Simulation summary

r2SCAN+rVV10 run on SnCdGeO4 (Pmc21) finished: calculated energy gap = 0.98 eV